compound, space group, functional, result
Ti₄InC₂Bi, "P-6m2, hexagonal", DFT-r2SCAN, D(E_F) with spin-orbit interaction 0.39 per eV per atom
Am2Br5, P21/m, r²SCAN+rVV10, D(E_F) with spin-orbit interaction 1.46 per eV per atom
Ta₃Mo₅, "Im-3m, cubic", DFT-r2SCAN, D(E_F) with spin-orbit interaction 0.47 per eV per atom
AuGe₂, "Pnnm, orthorhombic", DFT-r2SCAN, D(E_F) with spin-orbit interaction 0.26 per eV per atom
La₂RhPt₉, "Cmmm, orthorhombic", DFT-r2SCAN, D(E_F) with spin-orbit interaction 0.67 per eV per atom; cohesive energy with SOC 5.71 eV per atom
Y2PtSn4, Amm2, DFT-r2SCAN, D(E_F) with spin-orbit interaction 0.29 per eV per atom
CoTh4Se2S, P2/m, r²SCAN+rVV10, D(E_F) with spin-orbit interaction 0.61 per eV per atom
Ca₃Au₃In, "Pnma, orthorhombic", DFT-r2SCAN, D(E_F) with spin-orbit interaction 0.43 per eV per atom
Pd₈SnSi₂, "C2/m, monoclinic", DFT-r2SCAN, D(E_F) with spin-orbit interaction 0.35 per eV per atom
Ti₂Au₈Al, "Immm, orthorhombic", DFT-r2SCAN, D(E_F) with spin-orbit interaction 0.49 per eV per atom
Cu₃Sn, "Cmcm, orthorhombic", DFT-r2SCAN, D(E_F) with spin-orbit interaction 0.23 per eV per atom
AgAu₁₄Sn, "P4/mmm, tetragonal", DFT-r2SCAN, D(E_F) with spin-orbit interaction 0.35 per eV per atom
Ta₂NbMo₅, "I4/mmm, tetragonal", DFT-r2SCAN, D(E_F) with spin-orbit interaction 0.51 per eV per atom
Y₂Ta₄Zn₃N₃, "C2/c, monoclinic", DFT-r2SCAN, D(E_F) with spin-orbit interaction 0.45 per eV per atom; cohesive energy with SOC 5.61 eV per atom
HfPd2Pt, P4/mmm, DFT-r2SCAN, D(E_F) with spin-orbit interaction 0.10 per eV per atom
NaGeTeO₅, "C2/c, monoclinic", DFT-r2SCAN, D(E_F) with spin-orbit interaction 0.07 per eV per atom
AuAsSe, "P1, triclinic", DFT-r2SCAN, D(E_F) with spin-orbit interaction 0.22 per eV per atom
WNiPd, "Cmcm, orthorhombic", DFT-r2SCAN, D(E_F) with spin-orbit interaction 0.61 per eV per atom
Ti5Ir6Zn, Immm, DFT-r2SCAN, D(E_F) with spin-orbit interaction 0.74 per eV per atom; cohesive energy with SOC 6.12 eV per atom
In₂BiAs, "I-42d, tetragonal", r²SCAN+rVV10, D(E_F) with spin-orbit interaction 0.004 per eV per atom
Ta₃Co₃N, "Fd-3m, cubic", DFT-r2SCAN, D(E_F) with spin-orbit interaction 0.77 per eV per atom; cohesive energy with SOC 6.38 eV per atom
La₂AuTe, "Cmcm, orthorhombic", r²SCAN+rVV10, D(E_F) with spin-orbit interaction 0.75 per eV per atom
Y₅Sb₄S, "I4/m, tetragonal", r²SCAN+rVV10, D(E_F) with spin-orbit interaction 0.21 per eV per atom
Hf₂CuAl, "P4/mmm, tetragonal", DFT-r2SCAN, D(E_F) with spin-orbit interaction 0.60 per eV per atom; cohesive energy with SOC 5.13 eV per atom